crystal & case & theory & remark & result \\
\hline
gaseous WI3 & 10 Pa partial pressure, N2 buffer gas at 100 Pa & unimolecular rate theory on PBE0-D3(BJ) & the same calculation in ωB97M-V missed its lab check on main-group rates & upper-limit log10 k_tot (k_tot in s⁻¹), single-step unimolecular dissociation, all channels, 100 °C -26.8; upper-limit log10 k_tot (k_tot in s⁻¹), single-step unimolecular dissociation, all channels, 200 °C -18.6; upper-limit log10 k_tot (k_tot in s⁻¹), single-step unimolecular dissociation, all channels, 300 °C -13.3; upper-limit log10 k_tot (k_tot in s⁻¹), single-step unimolecular dissociation, all channels, 400 °C -9.7 \\
gaseous CH3CH2CH2CH3 & 10 Pa in 100 Pa of N2 & unimolecular rate theory on ωB97M(2)//PBE0-D3(BJ) & the same calculation in ωB97M-V missed its lab check on main-group rates; faster routes may be missing & upper-limit log10 k_tot (k_tot in s⁻¹), single-step unimolecular dissociation, all channels, 100 °C -31.5; upper-limit log10 k_tot (k_tot in s⁻¹), single-step unimolecular dissociation, all channels, 200 °C -20.5; upper-limit log10 k_tot (k_tot in s⁻¹), single-step unimolecular dissociation, all channels, 300 °C -13.3; upper-limit log10 k_tot (k_tot in s⁻¹), single-step unimolecular dissociation, all channels, 400 °C -8.2; minimum possible temperature for the overall single-step unimolecular decomposition rate to reach 0.01 s⁻¹ 590 °C \\
gaseous AlCl2F & 10 Pa partial pressure, N2 buffer gas at 100 Pa & unimolecular rate theory on ωB97M-V//PBE0-D3(BJ) & this method missed its lab check on main-group rates & upper-limit log10 k_tot (k_tot in s⁻¹), single-step unimolecular dissociation, all channels, 100 °C -54.0; upper-limit log10 k_tot (k_tot in s⁻¹), single-step unimolecular dissociation, all channels, 200 °C -39.9; upper-limit log10 k_tot (k_tot in s⁻¹), single-step unimolecular dissociation, all channels, 300 °C -30.7; upper-limit log10 k_tot (k_tot in s⁻¹), single-step unimolecular dissociation, all channels, 400 °C -24.3 \\
gaseous O2 & 10 Pa in 100 Pa of N2 & unimolecular rate theory on PBE0-D3(BJ) & the same calculation in ωB97M-V missed its lab check on main-group rates & upper-limit log10 k_tot (k_tot in s⁻¹), single-step unimolecular dissociation, all channels, 100 °C -64.1; upper-limit log10 k_tot (k_tot in s⁻¹), single-step unimolecular dissociation, all channels, 200 °C -49.1; upper-limit log10 k_tot (k_tot in s⁻¹), single-step unimolecular dissociation, all channels, 300 °C -39.3; upper-limit log10 k_tot (k_tot in s⁻¹), single-step unimolecular dissociation, all channels, 400 °C -32.5 \\
gaseous PhMe & 10 Pa partial pressure, N2 buffer gas at 100 Pa & unimolecular rate theory on ωB97M(2)//PBE0-D3(BJ) & the same calculation in ωB97M-V missed its lab check on main-group rates; faster routes may be missing & upper-limit log10 k_tot (k_tot in s⁻¹), single-step unimolecular dissociation, all channels, 100 °C -37.2; upper-limit log10 k_tot (k_tot in s⁻¹), single-step unimolecular dissociation, all channels, 200 °C -25.9; upper-limit log10 k_tot (k_tot in s⁻¹), single-step unimolecular dissociation, all channels, 300 °C -18.5; upper-limit log10 k_tot (k_tot in s⁻¹), single-step unimolecular dissociation, all channels, 400 °C -13.3; minimum possible temperature for the overall single-step unimolecular decomposition rate to reach 0.01 s⁻¹ 800 °C \\
gaseous Si(CH3)3(OC(CH3)(CHC(CH3)(O))) & 10 Pa partial pressure, N2 buffer gas at 100 Pa & unimolecular rate theory on PBE0-D3(BJ) & the same calculation in ωB97M-V missed its lab check on main-group rates; faster routes may be missing & upper-limit log10 k_tot (k_tot in s⁻¹), single-step unimolecular dissociation, all channels, 100 °C -27.6; upper-limit log10 k_tot (k_tot in s⁻¹), single-step unimolecular dissociation, all channels, 200 °C -18.7; upper-limit log10 k_tot (k_tot in s⁻¹), single-step unimolecular dissociation, all channels, 300 °C -12.3; upper-limit log10 k_tot (k_tot in s⁻¹), single-step unimolecular dissociation, all channels, 400 °C -7.7; minimum possible temperature for the overall single-step unimolecular decomposition rate to reach 0.01 s⁻¹ 580 °C \\
gaseous Al(MeCp)(CH3)2 & 10 Pa partial pressure, N2 buffer gas at 100 Pa & unimolecular rate theory on r²SCAN-D4//PBE0-D3(BJ) & the same calculation in ωB97M-V missed its lab check on main-group rates & upper-limit log10 k_tot (k_tot in s⁻¹), single-step unimolecular dissociation, all channels, 100 °C -11.1; upper-limit log10 k_tot (k_tot in s⁻¹), single-step unimolecular dissociation, all channels, 200 °C -6.0; upper-limit log10 k_tot (k_tot in s⁻¹), single-step unimolecular dissociation, all channels, 300 °C -2.6; upper-limit log10 k_tot (k_tot in s⁻¹), single-step unimolecular dissociation, all channels, 400 °C -0.3; minimum possible temperature for the overall single-step unimolecular decomposition rate to reach 0.01 s⁻¹ 325 °C \\
gaseous Al(N(CH3)2)2(hfac) & 10 Pa in 100 Pa of N2, hfac: hexafluoroacetylacetonate & unimolecular rate theory on PBE0-D3(BJ) & the same calculation in ωB97M-V missed its lab check on main-group rates & upper-limit log10 k_tot (k_tot in s⁻¹), single-step unimolecular dissociation, all channels, 100 °C -18.0; upper-limit log10 k_tot (k_tot in s⁻¹), single-step unimolecular dissociation, all channels, 200 °C -10.7; upper-limit log10 k_tot (k_tot in s⁻¹), single-step unimolecular dissociation, all channels, 300 °C -5.5; upper-limit log10 k_tot (k_tot in s⁻¹), single-step unimolecular dissociation, all channels, 400 °C -1.8; minimum possible temperature for the overall single-step unimolecular decomposition rate to reach 0.01 s⁻¹ 395 °C \\
gaseous SiCl4 & 10 Pa partial pressure, N2 buffer gas at 100 Pa & unimolecular rate theory on CCSD(T)//PBE0-D3(BJ) & the same calculation in ωB97M-V missed its lab check on main-group rates & upper-limit log10 k_tot (k_tot in s⁻¹), single-step unimolecular dissociation, all channels, 100 °C -45.7; upper-limit log10 k_tot (k_tot in s⁻¹), single-step unimolecular dissociation, all channels, 200 °C -32.7; upper-limit log10 k_tot (k_tot in s⁻¹), single-step unimolecular dissociation, all channels, 300 °C -24.4; upper-limit log10 k_tot (k_tot in s⁻¹), single-step unimolecular dissociation, all channels, 400 °C -18.6 \\
gaseous cyclo[C(CH3)(SiI3)CHCHCHCH] & 10 Pa partial pressure, N2 buffer gas at 100 Pa & unimolecular rate theory on ωB97M(2)//PBE0-D3(BJ) & the same calculation in ωB97M-V missed its lab check on main-group rates; faster routes may be missing & upper-limit log10 k_tot (k_tot in s⁻¹), single-step unimolecular dissociation, all channels, 100 °C -18.3; upper-limit log10 k_tot (k_tot in s⁻¹), single-step unimolecular dissociation, all channels, 200 °C -10.0; upper-limit log10 k_tot (k_tot in s⁻¹), single-step unimolecular dissociation, all channels, 300 °C -4.7; upper-limit log10 k_tot (k_tot in s⁻¹), single-step unimolecular dissociation, all channels, 400 °C -0.9; minimum possible temperature for the overall single-step unimolecular decomposition rate to reach 0.01 s⁻¹ 365 °C \\
gaseous WF5 & 10 Pa partial pressure, N2 buffer gas at 100 Pa & unimolecular rate theory on ωB97M(2)//PBE0-D3(BJ) & the same calculation in ωB97M-V missed its lab check on main-group rates & upper-limit log10 k_tot (k_tot in s⁻¹), single-step unimolecular dissociation, all channels, 100 °C -45.4; upper-limit log10 k_tot (k_tot in s⁻¹), single-step unimolecular dissociation, all channels, 200 °C -32.4; upper-limit log10 k_tot (k_tot in s⁻¹), single-step unimolecular dissociation, all channels, 300 °C -23.9; upper-limit log10 k_tot (k_tot in s⁻¹), single-step unimolecular dissociation, all channels, 400 °C -18.0 \\
gaseous Zr(N(CH3)2)4 & 10 Pa in 100 Pa of N2 & unimolecular rate theory on PBE0-D3(BJ) & the same calculation in ωB97M-V missed its lab check on main-group rates & upper-limit log10 k_tot (k_tot in s⁻¹), single-step unimolecular dissociation, all channels, 100 °C -12.9; upper-limit log10 k_tot (k_tot in s⁻¹), single-step unimolecular dissociation, all channels, 200 °C -6.7; upper-limit log10 k_tot (k_tot in s⁻¹), single-step unimolecular dissociation, all channels, 300 °C -2.3; upper-limit log10 k_tot (k_tot in s⁻¹), single-step unimolecular dissociation, all channels, 400 °C 0.8; minimum possible temperature for the overall single-step unimolecular decomposition rate to reach 0.01 s⁻¹ 310 °C \\